{"compound": "wurtzite-phase Ga₀.₆₇Sc₀.₃₃N (0001) layer between two grounded Ti-terminated TiB₂ (0001) contacts", "system": "8 cation planes thick, ordered alloy with zigzag chains of the rarer cation, AlB2-type TiB2 strained to fit the film, single domain, at the interface that the polarization points away from", "method": "r2SCAN+rVV10", "remark": "not checked against measurements; the electrode is strained by up to 5.3%; an interface reacted", "N_contacts/A for N(film)–Ti(electrode) [per nm²]": 31.7, "minimum N(film)–Ti(electrode) interatomic distance d_min [Å]": 2.04, "average N–Ti contact length (N in the film, Ti in the electrode) [Å]": 2.12, "N_contacts/A for Ga(film)–Ti(electrode) [per nm²]": 14.1, "minimum Ga(film)–Ti(electrode) interatomic distance d_min [Å]": 2.51, "average Ga–Ti contact length (Ga in the film, Ti in the electrode) [Å]": 2.78}